Within PBE+D3(BJ), a (110)-oriented surface of gallium arsenide GaAs (6.0 Å slab) is found to have a surface energy σ of 0.9 J m⁻². When it is measured, the surface energy is 0.76 J/m² ((110) face, fracture surface energy).